Computed values

Compound	Case	Method	Remark	⟨M–O⟩ bond length of 3-coordinated O at the lower-vacuum-level termination [angstrom]	Mean Bader (AIM) charge per O atom bonded to 3 cations at the face whose vacuum level lies lower [e]	⟨M–O⟩ bond length of 4-coordinated O at the lower-vacuum-level termination [angstrom]	Mean Bader (AIM) charge per O atom bonded to 4 cations at the face whose vacuum level lies lower [e]
m-Hf<sub>0.5</sub>Zr<sub>0.5</sub>O<sub>2</sub> (111) slab in vacuum (P21/c, 8 cation layers)	Hf and Zr ordered in alternating planes, 4 × (O → 2 F) per face per 49 Å² surface cell	r2SCAN+rVV10	not checked against measurements	2.06	-1.27	2.22	-1.35